Calculated properties

sinoite (disilicon dinitride oxide), Al–F defect pair (Al_Si–F_O), charge -1, spin 1/2, about C1 symmetry, nucleus: F with 1 Al at 1.84 Å and 1 Si at 1.93 Å, part of the defect, 1.93 Å from the atom with the most spin by DFT-HSE06 (remark: this charge is never the stable one; in a test radical the isotropic part was over 25% off the all-electron value) → smallest-magnitude ¹⁹F HFC tensor principal component 676 MHz, ¹⁹F principal hyperfine coupling constant (intermediate in magnitude) 686 MHz, largest-magnitude ¹⁹F HFC tensor principal component 1407 MHz, core spin-polarization component of the ¹⁹F isotropic HFCC -155 MHz